Simulation summary

HfMoO5 in I4mm was studied in DFT (PBEsol) (remark: doubtful: it includes the strain energy of another functional's geometry), where its enthalpy of formation equals -2.53 eV/atom.
Within PBE+D3(BJ), MnBi2Se2Te2 in #160 (+2% (0001) biaxial strain) is found to have a theoretical energy band gap of 0.40 eV.